At the GGA-PBEsol level, the P21/c monoclinic phase of Hf0.25Zr0.75O2 with La dopants at 6.25% of cation sites and charge-neutralizing O vacancies at 1.56% of sites (cell and ions relaxed to zero stress, single Zr23Hf7La2O63 SQS cell) (remark: not checked against measurements) shows a shortest edge of the pseudocubic cell of 5.142 Å, a middle edge of the pseudocubic cell of 5.243 Å and a longest edge of the pseudocubic cell of 5.300 Å.

At the RPBE//rev-vdW-DF2 level, RuH2(PF3)4* on Al/Ru-terminated RuAl(110) (remark: the same calculation in rev-vdW-DF2 missed its lab check; a pose with a barely broken bond is lower; some starts fell apart, so it may be short-lived) shows an adsorption energy (negative if bound) of 0.35 eV and a formation energy (against Ru(s), HF(g), PH3(g) and H2(g)) of -5.38 eV.

At the harmonic transition-state theory on optB88-vdW//rev-vdW-DF2 level, the reaction Sc(Me-amd)Cp2* → Sc(CH3NC(CH3)NCH2)Cp2* + H* on Al/Sc-terminated Al3Sc(111) precovered with 3.4 C2H5 per nm² (2.03 nm² cell, Me-amd: N,N'-dimethylacetamidinate) (remark: the same calculation in rev-vdW-DF2 missed its lab check on clean surfaces' barriers; may be too fast, as any rise to the separated fragments isn't counted) shows a log10 of the forward rate constant in s⁻¹ (200 °C) of 0.6, a log10 of the forward rate constant in s⁻¹ (300 °C) of 2.6, a log10 of the forward rate constant in s⁻¹ (400 °C) of 4.1 and a log10 of the reaction probability per collision from the gas (300 °C, if the layer doesn't block it) of -7.7.

At the PBEsol on HSE06 geometries level, Pt_Zr in monoclinic zirconium(IV) oxide (charge +1, spin 1/2, about C1 symmetry, nucleus: Zr with 7 O at 2.04 to 2.34 Å, 2.34 Å from the atom with the most spin) (remark: hardly checked against measurements for such a metal; the isotropic part is numerically unsure by about 3 MHz; the isotropic part lacks core polarization) shows an isotropic ⁹¹Zr hyperfine coupling a of 3.89 MHz.